Relaxed structures from a DFT study of Zn on Si's site at the Lomer edge dislocation in Si (Fd-3m)

They can include metastable forms and reference structures, such as a clean host or a free molecule. Learned potentials proposed many of the starting structures, and made any amorphous part.

The defect in the dipole's cell (Si559Zn, charge +2), relaxed in r2SCAN:
560
Lattice="19.118 -19.3038 -1.9265 19.1181 19.3038 1.9234 0 0 15.3992" pbc="T T T"
Si 19.203 -17.252 -0.001
Si 21.216 -15.868 -0.005
Si 17.384 -15.843 -0.005
Si 15.906 -11.674 -0.003
Si 19.637 -11.737 -0.005
Si 23.474 -11.73 -0.004
Si 12.137 -11.548 -0.001
Si 25.453 -10.365 -0.003
Si 10.192 -10.292 -0.002
Si 14.059 -10.282 -0.004
Si 17.793 -10.311 -0.005
Si 21.558 -10.339 -0.004
Si 8.279 -6.477 -0.001
Si 12.128 -6.465 -0.003
Si 15.849 -6.281 -0.005
Si 19.547 -6.175 -0.004
Si 23.408 -6.157 -0.004
Si 27.362 -6.04 -0.002
Si 31.278 -6.036 -0.002
Si 10.198 -5.24 -0.003
Si 6.49 -5.025 -0.001
Si 13.911 -5.012 -0.004
Si 17.606 -4.776 -0.005
Si 21.41 -4.786 -0.004
Si 25.31 -4.742 -0.003
Si 33.339 -4.74 -0.001
Si 29.321 -4.573 -0.002
Si 9.009 -1.246 -0.003
Si 11.391 -1.243 -0.002
Si 5.421 -0.766 0.001
Si 1.55 -0.709 0.002
Si 14.969 -0.747 -0.004
Si 22.773 -0.728 -0.001
Si 35.907 -0.665 0
Si 18.82 -0.595 -0.012
Si 26.704 -0.557 -0.001
Si 31.964 -0.543 -0.001
Si 18.846 -18.593 1.922
Si 17.587 -14.487 1.921
Si 21.401 -14.497 1.921
Si 19.536 -13.105 1.919
Si 23.4 -13.133 1.921
Si 15.829 -12.987 1.921
Si 10.202 -9.01 1.923
Si 14.068 -8.994 1.92
Si 17.797 -8.973 1.919
Si 21.56 -8.946 1.92
Si 25.455 -8.93 1.922
Si 29.317 -8.928 1.923
Si 8.257 -7.755 1.922
Si 12.133 -7.742 1.92
Si 15.913 -7.603 1.916
Si 23.478 -7.561 1.92
Si 19.639 -7.547 1.918
Si 27.385 -7.484 1.923
Si 10.203 -3.995 1.923
Si 6.593 -3.725 1.925
Si 13.819 -3.71 1.92
Si 17.421 -3.391 1.898
Si 21.245 -3.405 1.914
Si 25.199 -3.362 1.937
Si 33.466 -3.341 1.925
Si 29.324 -3.114 1.926
Si 8.512 -2.479 1.922
Si 11.89 -2.476 1.923
Si 4.992 -2.097 1.925
Si 15.41 -2.074 1.919
Si 19.255 -1.962 1.897
Si 23.126 -2.035 1.92
Si 35.567 -2.018 1.924
Si 27.084 -1.902 1.926
Si 31.57 -1.894 1.924
Si 7.943 1.896 1.924
Si 12.438 1.901 1.926
Si 3.945 2.02 1.924
Si 16.427 2.045 1.935
Si 20.202 1.987 1.943
Si 24.097 2.063 1.909
Si 34.52 2.099 1.923
Si 27.619 2.475 1.921
Si 31.002 2.484 1.928
Si 10.192 3.115 1.925
Si 6.047 3.344 1.922
Si 14.327 3.354 1.928
Si 18.279 3.447 1.949
Si 22.07 3.372 1.905
Si 25.684 3.704 1.924
Si 32.92 3.729 1.923
Si 29.305 3.994 1.924
Si 8.259 7.486 1.924
Si 12.129 7.485 1.925
Si 19.873 7.549 1.924
Si 16.032 7.568 1.924
Si 23.597 7.602 1.922
Si 27.379 7.743 1.924
Si 10.197 8.928 1.924
Si 14.056 8.936 1.924
Si 17.953 8.95 1.926
Si 21.714 8.974 1.926
Si 25.442 8.994 1.922
Si 23.684 12.99 1.926
Si 16.112 13.136 1.926
Si 19.976 13.108 1.927
Si 18.11 14.5 1.927
Si 21.925 14.488 1.926
Si 19.203 -17.252 3.848
Si 21.216 -15.868 3.845
Si 17.385 -15.842 3.845
Si 15.906 -11.673 3.846
Si 19.637 -11.736 3.844
Si 23.473 -11.729 3.845
Si 12.137 -11.547 3.848
Si 25.453 -10.365 3.846
Si 10.192 -10.291 3.847
Si 14.059 -10.281 3.843
Si 17.793 -10.31 3.843
Si 21.558 -10.339 3.844
Si 8.277 -6.481 3.85
Si 12.127 -6.467 3.845
Si 15.851 -6.279 3.831
Si 19.543 -6.176 3.841
Si 23.407 -6.158 3.844
Si 31.279 -6.036 3.849
Si 10.196 -5.243 3.847
Si 6.49 -5.027 3.849
Si 13.91 -5.013 3.843
Si 17.607 -4.773 3.828
Si 21.407 -4.788 3.839
Si 33.339 -4.739 3.85
Si 29.322 -4.574 3.85
Si 9.008 -1.246 3.847
Si 11.389 -1.245 3.849
Si 22.73 -0.673 3.838
Si 35.906 -0.665 3.85
Si 26.674 -0.549 3.847
Si 31.962 -0.543 3.849
Si 7.55 0.545 3.848
Si 12.84 0.55 3.849
Si 3.607 0.667 3.848
Si 16.784 0.679 3.847
Si 24.538 0.759 3.849
Si 34.091 0.768 3.847
Si 28.122 1.247 3.849
Si 30.503 1.248 3.849
Si 10.192 4.576 3.85
Si 6.173 4.742 3.848
Si 21.908 4.772 3.831
Si 25.601 5.014 3.845
Si 33.023 5.029 3.848
Si 29.314 5.243 3.848
Si 8.233 6.039 3.849
Si 19.972 6.179 3.848
Si 23.66 6.281 3.841
Si 27.383 6.467 3.847
Si 31.233 6.48 3.846
Si 21.718 10.313 3.85
Si 25.452 10.283 3.847
Si 14.057 10.37 3.85
Si 23.605 11.676 3.849
Si 12.134 11.822 3.85
Si 20.309 17.254 3.849
Si 27.365 -6.045 3.854
Si 25.314 -4.751 3.855
Si 5.42 -0.766 3.85
Si 14.976 -0.754 3.85
Si 1.549 -0.709 3.852
Si 18.853 -0.692 3.858
Si 20.669 0.733 3.873
Si 14.208 4.748 3.853
Si 18.087 4.819 3.861
Si 12.151 6.041 3.851
Si 16.097 6.179 3.858
Si 17.953 10.343 3.85
Si 16.038 11.733 3.851
Si 19.874 11.739 3.851
Si 22.127 15.844 3.852
Si 18.297 15.87 3.852
Si 18.845 -18.593 5.772
Si 17.587 -14.486 5.771
Si 21.401 -14.496 5.77
Si 19.535 -13.104 5.769
Si 23.399 -13.133 5.77
Si 15.829 -12.986 5.771
Si 10.201 -9.011 5.774
Si 14.069 -8.992 5.765
Si 17.796 -8.972 5.767
Si 21.558 -8.947 5.769
Si 25.453 -8.93 5.771
Si 29.317 -8.928 5.775
Si 8.254 -7.759 5.774
Si 12.132 -7.742 5.77
Si 15.914 -7.599 5.76
Si 23.476 -7.561 5.769
Si 19.638 -7.547 5.767
Si 27.385 -7.487 5.776
Si 10.198 -3.997 5.772
Si 6.591 -3.726 5.775
Si 13.812 -3.717 5.771
Si 17.394 -3.447 5.769
Si 21.224 -3.429 5.77
Si 25.172 -3.343 5.772
Si 33.464 -3.341 5.775
Si 29.316 -3.112 5.774
Si 8.51 -2.479 5.771
Si 11.886 -2.481 5.773
Si 4.99 -2.098 5.774
Si 15.406 -2.09 5.771
Si 19.207 -2.046 5.773
Si 23.067 -2.016 5.769
Si 35.566 -2.018 5.774
Si 27.066 -1.894 5.774
Si 31.567 -1.893 5.774
Si 7.944 1.896 5.773
Si 12.446 1.898 5.774
Si 3.945 2.02 5.773
Si 16.445 2.026 5.775
Si 20.301 2.05 5.795
Si 24.106 2.092 5.773
Si 34.521 2.099 5.772
Si 27.625 2.483 5.774
Si 31.001 2.481 5.775
Si 10.195 3.114 5.774
Si 6.048 3.344 5.772
Si 14.34 3.346 5.774
Si 18.287 3.439 5.777
Si 22.116 3.449 5.776
Si 25.698 3.72 5.775
Si 32.919 3.727 5.772
Si 29.312 3.999 5.774
Si 8.259 7.486 5.774
Si 12.128 7.487 5.776
Si 16.027 7.577 5.779
Si 19.875 7.552 5.773
Si 23.598 7.604 5.769
Si 27.38 7.745 5.773
Si 10.196 8.929 5.775
Si 14.053 8.941 5.777
Si 17.953 8.952 5.775
Si 21.716 8.976 5.775
Si 25.443 8.995 5.77
Si 23.683 12.988 5.776
Si 16.112 13.136 5.776
Si 19.976 13.107 5.777
Si 18.111 14.499 5.777
Si 21.925 14.488 5.776
Si 19.203 -17.251 7.698
Si 21.216 -15.867 7.695
Si 17.384 -15.842 7.695
Si 15.906 -11.671 7.695
Si 19.636 -11.735 7.695
Si 23.472 -11.729 7.695
Si 12.141 -11.542 7.699
Si 25.452 -10.365 7.696
Si 10.193 -10.29 7.7
Si 14.064 -10.273 7.695
Si 17.793 -10.307 7.694
Si 21.557 -10.338 7.695
Si 8.275 -6.482 7.7
Si 12.123 -6.469 7.697
Si 15.837 -6.3 7.694
Si 19.54 -6.185 7.695
Si 23.404 -6.162 7.696
Si 27.356 -6.036 7.697
Si 31.276 -6.035 7.699
Si 10.193 -5.244 7.696
Si 6.489 -5.027 7.699
Si 13.906 -5.019 7.695
Si 17.589 -4.806 7.694
Si 21.405 -4.798 7.696
Si 25.297 -4.737 7.697
Si 33.337 -4.739 7.699
Si 29.317 -4.572 7.698
Si 9.008 -1.246 7.696
Si 11.389 -1.246 7.697
Si 5.42 -0.766 7.7
Si 14.977 -0.76 7.696
Si 1.549 -0.708 7.701
Si 18.852 -0.704 7.695
Si 22.73 -0.67 7.698
Si 35.906 -0.665 7.699
Si 26.669 -0.545 7.698
Si 31.961 -0.543 7.699
Si 7.55 0.545 7.697
Si 12.842 0.547 7.697
Si 3.606 0.667 7.697
Si 16.786 0.672 7.697
Si 20.666 0.709 7.699
Si 24.536 0.765 7.7
Si 34.091 0.768 7.696
Si 28.121 1.248 7.699
Si 30.503 1.249 7.7
Si 10.193 4.575 7.698
Si 6.173 4.742 7.697
Si 14.214 4.743 7.698
Si 18.103 4.808 7.7
Si 21.924 4.808 7.703
Si 25.606 5.021 7.701
Si 33.023 5.028 7.697
Si 29.319 5.246 7.7
Si 8.234 6.039 7.698
Si 12.155 6.038 7.698
Si 16.104 6.171 7.7
Si 19.973 6.188 7.701
Si 23.675 6.303 7.703
Si 27.388 6.472 7.699
Si 31.237 6.484 7.697
Si 17.955 10.342 7.702
Si 21.719 10.312 7.702
Si 25.449 10.277 7.702
Si 14.054 10.375 7.7
Si 16.038 11.733 7.701
Si 19.875 11.739 7.702
Si 23.606 11.674 7.7
Si 12.132 11.824 7.7
Si 22.126 15.844 7.702
Si 18.295 15.87 7.702
Si 20.308 17.254 7.699
Si 18.845 -18.593 9.622
Si 17.586 -14.485 9.621
Si 21.401 -14.496 9.62
Si 19.535 -13.104 9.619
Si 23.399 -13.132 9.62
Si 15.829 -12.984 9.619
Si 10.202 -9.01 9.626
Si 14.069 -8.992 9.627
Si 17.796 -8.973 9.622
Si 21.558 -8.947 9.621
Si 25.454 -8.931 9.621
Si 29.317 -8.93 9.62
Si 8.257 -7.755 9.626
Si 12.132 -7.742 9.623
Si 15.913 -7.601 9.628
Si 23.476 -7.562 9.622
Si 19.638 -7.548 9.623
Si 27.386 -7.488 9.618
Si 10.199 -3.996 9.621
Si 6.592 -3.725 9.624
Si 13.813 -3.717 9.62
Si 17.394 -3.448 9.619
Si 21.224 -3.429 9.621
Si 25.173 -3.344 9.623
Si 33.464 -3.341 9.625
Si 29.316 -3.112 9.623
Si 8.51 -2.478 9.621
Si 11.887 -2.48 9.621
Si 4.991 -2.097 9.624
Si 15.406 -2.091 9.62
Si 19.207 -2.047 9.615
Si 23.067 -2.016 9.627
Si 35.566 -2.018 9.623
Si 27.066 -1.894 9.622
Si 31.567 -1.893 9.623
Si 7.944 1.896 9.622
Si 12.446 1.898 9.621
Si 3.945 2.02 9.623
Si 16.445 2.025 9.619
Si 20.301 2.049 9.604
Si 24.106 2.091 9.628
Si 34.52 2.099 9.622
Si 27.625 2.482 9.624
Si 31.001 2.481 9.625
Si 10.195 3.114 9.622
Si 6.047 3.344 9.622
Si 14.339 3.346 9.623
Si 18.287 3.439 9.622
Si 22.116 3.448 9.63
Si 25.698 3.72 9.626
Si 32.919 3.728 9.621
Si 29.312 3.999 9.624
Si 8.258 7.486 9.623
Si 12.13 7.485 9.622
Si 16.028 7.576 9.621
Si 19.875 7.551 9.63
Si 23.597 7.602 9.638
Si 27.381 7.745 9.627
Si 10.197 8.926 9.623
Si 14.053 8.94 9.622
Si 17.954 8.951 9.627
Si 21.717 8.976 9.629
Si 25.443 8.994 9.631
Si 23.683 12.988 9.626
Si 16.111 13.136 9.626
Si 19.976 13.107 9.627
Si 18.11 14.499 9.626
Si 21.924 14.488 9.625
Si 19.203 -17.251 11.548
Si 21.216 -15.868 11.544
Si 17.384 -15.842 11.544
Si 15.906 -11.673 11.547
Si 19.636 -11.736 11.545
Si 23.473 -11.73 11.546
Si 25.453 -10.365 11.546
Si 10.191 -10.292 11.55
Si 14.059 -10.281 11.548
Si 17.793 -10.31 11.546
Si 21.557 -10.339 11.546
Si 12.128 -6.466 11.548
Si 19.543 -6.177 11.549
Si 23.407 -6.158 11.547
Si 27.365 -6.045 11.54
Si 31.279 -6.037 11.546
Si 10.198 -5.24 11.547
Si 6.49 -5.025 11.549
Si 13.911 -5.013 11.548
Si 25.314 -4.751 11.539
Si 33.339 -4.74 11.549
Si 29.322 -4.575 11.545
Si 9.008 -1.246 11.546
Si 11.389 -1.245 11.546
Si 5.421 -0.766 11.549
Si 14.975 -0.755 11.542
Si 18.851 -0.695 11.53
Si 35.906 -0.665 11.549
Si 26.674 -0.549 11.549
Si 31.962 -0.543 11.549
Si 7.55 0.545 11.547
Si 12.839 0.55 11.546
Si 3.606 0.668 11.547
Si 16.783 0.679 11.546
Si 20.668 0.73 11.526
Si 34.091 0.768 11.546
Si 28.122 1.247 11.548
Si 30.503 1.249 11.55
Si 10.191 4.576 11.547
Si 6.172 4.743 11.547
Si 14.208 4.747 11.544
Si 18.087 4.817 11.539
Si 33.023 5.03 11.546
Si 29.315 5.244 11.55
Si 8.232 6.039 11.547
Si 12.151 6.04 11.546
Si 16.097 6.178 11.542
Si 31.234 6.484 11.546
Si 14.057 10.37 11.55
Si 12.134 11.821 11.549
Si 20.308 17.254 11.548
Si 12.137 -11.548 11.551
Si 8.279 -6.478 11.55
Si 15.85 -6.281 11.556
Si 17.606 -4.776 11.558
Si 21.407 -4.789 11.552
Si 1.549 -0.708 11.551
Si 22.73 -0.674 11.559
Si 24.538 0.758 11.551
Si 21.906 4.766 11.578
Si 25.601 5.013 11.556
Si 19.972 6.177 11.555
Si 23.659 6.278 11.566
Si 27.383 6.468 11.551
Si 17.954 10.342 11.552
Si 21.719 10.313 11.554
Si 25.453 10.283 11.555
Si 16.038 11.733 11.551
Si 19.874 11.739 11.552
Si 23.606 11.676 11.55
Si 22.127 15.844 11.551
Si 18.296 15.87 11.552
Si 18.846 -18.593 13.471
Si 17.586 -14.487 13.471
Si 21.401 -14.497 13.47
Si 19.535 -13.105 13.469
Si 23.399 -13.133 13.47
Si 15.828 -12.987 13.47
Si 10.202 -9.01 13.475
Si 14.068 -8.994 13.473
Si 17.797 -8.973 13.471
Si 21.559 -8.946 13.471
Si 25.455 -8.93 13.471
Si 29.317 -8.928 13.472
Si 8.257 -7.754 13.474
Si 12.133 -7.742 13.472
Si 15.913 -7.603 13.473
Si 23.478 -7.561 13.472
Si 19.639 -7.547 13.472
Si 27.385 -7.484 13.471
Si 10.204 -3.994 13.472
Si 6.594 -3.725 13.474
Si 13.819 -3.71 13.471
Si 17.418 -3.396 13.487
Si 21.244 -3.407 13.476
Si 25.199 -3.362 13.457
Si 33.466 -3.341 13.474
Si 29.324 -3.115 13.469
Si 8.512 -2.478 13.471
Si 11.891 -2.475 13.472
Si 4.992 -2.097 13.474
Si 15.41 -2.074 13.473
Si 19.251 -1.97 13.488
Si 23.125 -2.036 13.476
Si 35.567 -2.018 13.473
Si 27.083 -1.902 13.47
Si 31.57 -1.894 13.473
Si 7.943 1.896 13.472
Si 12.437 1.9 13.47
Si 3.945 2.02 13.473
Si 16.424 2.044 13.459
Si 20.197 1.979 13.458
Si 24.098 2.062 13.492
Si 34.52 2.099 13.472
Si 27.619 2.476 13.476
Si 31.002 2.485 13.472
Si 10.191 3.115 13.472
Si 6.046 3.344 13.472
Si 14.326 3.354 13.469
Si 18.278 3.446 13.451
Si 22.069 3.365 13.507
Si 25.684 3.704 13.478
Si 32.92 3.73 13.469
Si 29.306 3.996 13.473
Si 8.259 7.486 13.473
Si 12.129 7.485 13.473
Si 19.873 7.549 13.478
Si 16.032 7.568 13.475
Si 23.597 7.602 13.483
Si 27.379 7.743 13.477
Si 10.196 8.928 13.473
Si 14.056 8.935 13.475
Si 17.953 8.949 13.476
Si 21.715 8.974 13.478
Si 25.442 8.994 13.478
Si 23.684 12.99 13.476
Si 16.112 13.136 13.476
Si 19.976 13.108 13.477
Si 18.11 14.5 13.476
Si 21.925 14.488 13.475
Si 7.551 0.545 15.397
Si 12.835 0.557 15.397
Si 3.607 0.668 15.397
Si 16.763 0.716 15.396
Zn 20.864 0.729 15.406
Si 24.571 0.714 15.4
Si 34.092 0.767 15.396
Si 28.139 1.244 15.398
Si 30.515 1.255 15.399
Si 10.192 4.575 15.398
Si 6.173 4.742 15.397
Si 14.21 4.745 15.398
Si 18.102 4.793 15.4
Si 21.901 4.765 15.403
Si 25.598 5.01 15.401
Si 33.022 5.028 15.397
Si 29.313 5.241 15.399
Si 8.233 6.039 15.398
Si 12.153 6.039 15.398
Si 16.108 6.163 15.399
Si 19.968 6.176 15.401
Si 23.655 6.274 15.402
Si 27.38 6.464 15.399
Si 31.231 6.479 15.397
Si 17.954 10.342 15.401
Si 21.719 10.313 15.401
Si 25.453 10.283 15.401
Si 14.057 10.37 15.399
Si 16.038 11.732 15.4
Si 19.874 11.739 15.401
Si 23.606 11.676 15.399
Si 12.134 11.821 15.399
Si 22.128 15.844 15.401
Si 18.297 15.871 15.402
Si 20.309 17.254 15.398
